Simulation summary

Compound & Space group & Method & Magnetic moment [μB/atom] \\
\hline
ZnRh$_2$O$_4$ spinel & - & r²SCAN & 0.00 \\
orthorhombic Na$_2$VO$_2$N & C222$_1$ & r2SCAN+rVV10 & 0.00 \\
rhombohedral MgSeCl$_6$ & R-3 & r2SCAN+rVV10 & 0.00 \\
NaMgSb & Pnma & r2SCAN+rVV10 & 0.00 \\
rhombohedral TlSbS$_2$ & R3 & r²SCAN & 0.00 \\
cubic Na$_2$Ba$_2$O$_3$ & I2$_1$3 & r²SCAN & 0.00 \\
hexagonal Zr$_5$Ti & P-62m & r²SCAN & 0.00 \\
NaAsH2 & C2 & r2SCAN+rVV10 & 0.00 \\
orthorhombic Re$_3$SnAs$_6$ & Cmce & r2SCAN+rVV10 & 0.00 \\
orthorhombic RaPdPtO$_4$ & Pnma & r²SCAN & 0.00 \\
cubic BaIrTlH$_6$ & F-43m & r²SCAN & 0.00 \\
Sr2(BH4)I3 & R3m & r²SCAN & 0.00 \\
SrAgSi & P63/mmc & r²SCAN & 0.00 \\
tetragonal CaY$_2$H$_4$O$_2$ & I4/mmm & r²SCAN & 0.00 \\
trigonal Tl$_2$Pd$_5$Se$_6$ & P-3m1 & GGA-PBEsol & 0.00 \\
PtAlO2 & R-3m & HSE & 0.00 \\
tetragonal MgZnSi & P4/nmm & r²SCAN & 0.00 \\
tetragonal Rb$_2$TlPo$_6$ & P4/mmm & r2SCAN+rVV10 & 0.00 \\
monoclinic Nb$_2$SbH$_2$Te$_3$ & Pm & r²SCAN & 0.00 \\
cubic La$_3$AlB & Pm-3m & r²SCAN & 0.00 \\
MgIn & P4/mmm & r²SCAN & 0.00 \\
cubic LaLuHg$_2$ & Fm-3m & GGA-PBE & 0.00 \\
Rb2LiAlF6 & Pmm2 & r²SCAN & 0.00 \\
BaPt6B4 & P-3m1 & r²SCAN & 0.00 \\
NaSrAlH6 & P3m1 & r²SCAN & 0.00 \\
orthorhombic Na$_2$BaUOS$_4$ & Immm & r²SCAN & 0.00 \\
monoclinic CsAg$_2$PS$_4$ & C2 & GGA-PBEsol & 0.00 \\
cubic Ra$_4$PtSe$_3$ & Pm-3m & r2SCAN+rVV10 & 0.00 \\
cubic InBF$_4$ & P2$_1$3 & r²SCAN & 0.00 \\
tetragonal Ag$_2$PbBr$_4$ & P4/mmm & r²SCAN & 0.00 \\
tetragonal BePdS$_2$ & P-4m2 & r²SCAN & 0.00 \\
1T-PdTe$_2$ & - & r2SCAN+rVV10 & 0.00 \\